DFT results

zincblende Ge0.5Si0.5, Ag substitutional on Si (AgSi) by DD-RSH-CAM => highest stable charge 1 e
zincblende boron phosphide [No. 216], N interstitial defect (N_i) by DD-RSH-CAM (remark: a lower state may be missing; this method missed its lab check) => highest stable charge 1 e, lowest stable charge -1 e
Si2ON2 [Cmc21], Y on Si's site by HSE06 (remark: not checked against measurements) => highest stable charge 3 e, lowest stable charge -1 e
4H-silicon carbide, P substitutional on Si (PSi), at the 2a Wyckoff position with 4 C nearest neighbours, average distance 1.88 Å by r2SCAN with HSE06 band edges (remark: this method missed its lab check) => highest stable charge 1 e, lowest stable charge 0.00 e
ordered In0.75Al0.25As [No. 215], W interstitial defect (W_i), chemically ordered alloy by r2SCAN+rVV10 with HSE06 band edges (remark: a lower state may be missing; a charge may not be stable) => highest stable charge 4 e
ScAl7N8 [Cm], interstitial Ru, an ordered alloy by DD-RSH-CAM (remark: a lower state may be missing; a charge may not be stable; the carriers may be the host's own; this method missed its lab check) => highest stable charge 4 e
2H-molybdenum disulphide, Fe substitutional on Mo (FeMo) by r2SCAN+rVV10 with HSE06 band edges (remark: a further charge may be stable; this method missed its lab check) => highest stable charge 1 e
ZnInGaO4 [R3m], Nb on Ga's site by r2SCAN with HSE06 band edges (remark: a further charge may be stable) => highest stable charge 2 e, lowest stable charge 0.00 e
HfZrO4 [P-1], interstitial Mg, an ordered alloy by HSE06 (remark: the carriers may be the host's own; a lower state may be missing; a further charge may be stable; this method missed its lab check) => highest stable charge 2 e, lowest stable charge 0.00 e
2H-molybdenum ditelluride, N substitutional on Te (NTe) by r2SCAN+rVV10 with HSE06 band edges (remark: this method missed its lab check) => highest stable charge 0.00 e, lowest stable charge -1 e
2H-molybdenum diselenide, F interstitial defect (F_i) by DD-RSH-CAM (remark: a lower state may be missing; a charge may not be stable; a further charge may be stable; this method missed its lab check) => highest stable charge 1 e, lowest stable charge -1 e
alpha-SnO [P4/nmm], N on O's site by r2SCAN+rVV10 with HSE06 band edges (remark: this method missed its lab check) => highest stable charge 0.00 e, lowest stable charge -1 e
diamond-cubic germanium, Pd substitutional (PdGe) by r2SCAN with HSE06 band edges (remark: a further charge may be stable; this method missed its lab check) => highest stable charge 0.00 e
zincblende cadmium sulphide [No. 216], N interstitial defect (N_i) by r2SCAN with HSE06 band edges (remark: a lower state may be missing) => highest stable charge 1 e, lowest stable charge 0.00 e
zirconium dioxide [No. 29], C substitutional on Zr (CZr) by r2SCAN with HSE06 band edges (remark: the carriers may be the host's own; a charge may not be stable; a further charge may be stable) => highest stable charge 4 e
zincblende gallium(III) phosphide [No. 216], Mg substitutional on Ga (MgGa) by DD-RSH-CAM (remark: this method missed its lab check) => highest stable charge 0.00 e, lowest stable charge -1 e